DFT-r2SCAN predicts that tetragonal Be₂CdZn₂Te₅ (I4̄m2) has a theoretical bandgap of 1.96 eV. r2SCAN+D4 gives CsHS (P21/m) (remark: without LO-TO splitting) a highest optical phonon frequency at Γ of 2661 cm⁻¹.